{"formula": "orthorhombic Ni(CN)Cl", "sg": "Immm", "xc": "r²SCAN", "largest atomic moment [μB]": 1.52, "magnetisation [T]": 0.00, "lead of parallel spins over the best other order [meV per magnetic atom]": -41}
{"formula": "tetragonal NdMnNiGe₂", "sg": "P4₂/mmc", "xc": "r²SCAN", "remark": "4f moments left out", "largest atomic moment [μB]": 3.55, "magnetisation [T]": 0.00, "size of the spin polarisation at Fermi level [%]": 0.0, "lead of parallel spins over the best other order [meV per magnetic atom]": -63}
{"formula": "trigonal YHf₂N₂", "sg": "P3̄m1", "xc": "r²SCAN", "largest atomic moment [μB]": 0.05, "magnetisation [T]": 0.07, "size of the spin polarisation at Fermi level [%]": 33, "lead of parallel spins over the best other order [meV per magnetic atom]": 4.8}
{"formula": "tetragonal BaMnSi₂O₆", "sg": "I4/m", "xc": "r²SCAN+U", "largest atomic moment [μB]": 4.06, "magnetisation [T]": 0.00, "lead of parallel spins over the best other order [meV per magnetic atom]": -48}